Q: What does PET-MAD-S 1.6 (machine-learned potential) give for Pd4Ag5 (Immm) (+3% biaxial strain in the (100) plane)?
A: The strain energy is 14.75 meV/atom and the mean in-plane normal stress in the tension-positive convention is 4.850 GPa.